* AgBrCl$_3$Ga (P1): DFT (PBEsol) length of lattice vector a 5.809 Å, b-axis lattice constant 5.840 Å, unit-cell edge length c 6.513 Å, density 3.441 g/cc
* Ni$_5$Si (Cmmm), -0.8% biaxial strain in the (001) plane: DFT (PBEsol) length of lattice vector a 3.474 Å, b-axis lattice constant 10.15 Å, unit-cell edge length c 3.517 Å, density 8.610 g/cc, average nearest-neighbor distance 2.412 Å, minimum distance from Si to its nearest neighbors 2.404 Å